DFT results

monoclinic Y6SbAs2P3 (space group C2/m)
functional: r2SCAN meta-GGA
shear modulus: 55.9 GPa
Young's modulus: 137 GPa
Poisson ratio: 0.22
density: 5.05 g/cm³
hydrostatic bulk modulus: 81.6 GPa
universal anisotropy index: 0.47